DFT results

Compound  Symmetry  Case  Method  Lattice constant a [Å]  Lattice constant c [Å]  Mean distance from the doped site to its 4 nearest neighbours [Å]  Change in volume per atom [%]
kesterite Cu2GeS4Zn  I-4, No. 82  molybdenum at the zinc position (MoZn), substitution level 1/4  r2SCAN meta-GGA  5.307  10.60  2.302  0.653